DFT results

## amorphous Al2O3 with 7.2 OH per 100 Å² of surface, reaction [C5HF6O2]* + MoCl5 → Cl* + [C5HF6O2]MoCl4 at a full inhibitor layer of hexafluoroacetylacetone (enol) (bound by Hhfac + OH* → C5HO2F6* + H2O; 2.7 per nm²), less one molecule per cell,, A = 1.11 nm² per cell
HSE06-D3(BJ)//r2SCAN+rVV10 results
remark: not checked against measurements; one patch of a glass that a learned potential made; the separated products may be too high; the slab has a lower form
reaction energy (from the separated reactants to the separated products): 0.41 eV

## interstitial O2 molecule in a-GaZnO with Ga:Zn = 2:1, in the configuration beside a void that for defect charge 0 is triplet-state O2, one oxygen atom having a 2.44 Å bond to zinc and the other no bond to a metal
HISS results
remark: a learned potential made the glass; not checked against measurements, and a related check on crystals missed; one site in one model
effective correlation energy U: 0.16 eV

## low-density amorphous InGaZnO4 (5.24 g/cm³), O atom (bonded to 1 Ga and 2 Zn; 2.80 Å from the defect) at an O vacancy holding one H (charge +1; as H on metal; the missing O was bonded to 2 Ga and 1 Zn; nearest metals Ga at 1.9 Å, Zn at 2.7 Å, Ga at 3.1 Å, Zn at 3.2 Å and Ga at 3.3 Å)
LAK on r2SCAN geometries results
remark: such values missed their lab check; a learned potential made the glass
quadrupole coupling C_Q of ¹⁷O: 5.42 MHz

## amorphous Si3N4 with surface densities of 4.3 NH2 and 4.3 NH per nm², dicarbonyl(methylcyclopentadienyl)(nitrosyl)molybdenum adsorbed on a full inhibitor layer of acetic acid (bound by AcOH + NH2* → C2H3O2* + NH3; 4.3 per nm²), less one molecule per cell,, A = 1.16 nm² per cell
rev-vdW-DF2//r2SCAN+rVV10 results
remark: not checked against measurements; one patch of a glass that a learned potential made; the slab has a lower form
molecular adsorption energy (negative if bound): -0.72 eV

## amorphous GaZnO_x (Ga/Zn = 1/5), nearest metal to an H on metal at interstitial H (charge -1)
r2SCAN ΔSCF results
remark: not checked against measurements; a learned potential made the glass; without the cell's charged background, about 0.2 eV higher per unit of positive charge; some sites include a lasting rearrangement of the glass; most sites probably have a lower form
core-level Zn 2p binding-energy shift (relative to its element's mean in the defect-free film, mean over 7 sites where that is Zn): 0.21 eV
core-level Zn 2p binding-energy shift (relative to its element's mean in the defect-free film, lowest of 7 sites where that is Zn): -0.10 eV
core-level Zn 2p binding-energy shift (relative to its element's mean in the defect-free film, highest of 7 sites where that is Zn): 0.48 eV

## otherwise H-covered Ge(110), band of the Ge-H stretch of GeH bonded to three Ge (2 modes per cell) at the reacting site after the step SiH3CH3(g) → SiH2CH3* + H* (at two bonded surface atoms (bare Ge and bare Ge)), 1.4 nm² cell
DFT (PBEsol) results
remark: the product may have lower forms
mean length of the stretching bonds: 1.554 Å

## wurtzite GaN (space group P63mc), vacancy of Ga next to interstitial H, charge +1, spin 3/2, about Cs symmetry, nucleus: N with 4 Ga at 1.94 to 1.96 Å, 2.99 Å from the atom with the most spin, mean of 4 alike
DD-PBE0 on HSE06 geometries results
remark: a state with opposed spins is lower; the ground state is unsure
isotropic ¹⁴N hyperfine coupling a: 1.36 MHz
axial ¹⁴N hyperfine coupling b (A∥ = a + 2b): 0.89 MHz
quadrupole coupling eQVzz/h of ¹⁴N: 0.22 MHz
net spin on the atom (in its Voronoi cell): 0.046 electrons

## interstitial O in amorphous In-Ga-Zn-O with an In:Ga:Zn atomic ratio of 10:1:1, at a site where it rests at charge 0 as a peroxide ion, with O bonded to In at 2.28 Å, In at 2.28 Å, and O bonded to Ga at 1.92 Å, In at 2.23 Å, In at 2.60 Å, Fermi level at the conduction band minimum, against ½O2
DD-PBE0 results
remark: a learned potential made the glass; not checked against measurements, and a related check on crystals missed; a single hole may be bound too weakly; one site in one model; includes a lasting rearrangement of the glass
formation energy (charge -1): 0.37 eV

## Co replacing Al at the Σ5 (310) symmetric tilt boundary about [001] in the θ phase CuAl2, most energetically favourable site, 1 impurity atom per 0.91 nm²
r2SCAN meta-GGA results
shortest Co-Al distance from the solute: 2.32 Å
shortest Co-Cu distance from the solute: 2.55 Å
Bader charge of the Co solute: -2.64 e
Hirshfeld magnetic moment of the Co solute: 0.00 μB
Voronoi volume of the Co solute: 12.1 Å³

## SnZnCa (space group P63mc), r²SCAN geometry
DFT (PBEsol) results
mean Fermi velocity: 6.05 ×10⁵ m/s

## amorphous hydrogenated silicon carbonitride (a-SiCN:H) containing 39 at.% hydrogen (Si36N22C28H54 model), one HF molecule
transition-state theory on rev-vdW-DF2 on r2SCAN+rVV10 geometries results
remark: not checked against measurements; the glass is a bond-switching model; may hold only below about 10^-1 Pa; for the intact gas, which may also react with the glass; uncertain by an order of magnitude or more; a real film may be far more permeable; in some cells a lower path may be missing, or the barrier is only a lower bound for its path, or the top is approximate, as no saddle converged, or what the saddle joins is unconfirmed
log10 of the permeability in mol/(m s Pa) (dilute gas, 25 °C, median over 5 cells): -12.8

## subsurface interstitial F under the Al(111) surface, 2.0 F atoms/nm², most stable site 2.15 to 4.3 Å deep
BEEF-vdW on rescaled rev-vdW-DF2 geometries results
remark: the same calculation in rev-vdW-DF2 missed its lab check on pure metals; reference state: has an imaginary mode, so a lower structure may lie near
energy relative to F on the surface: 1.87 eV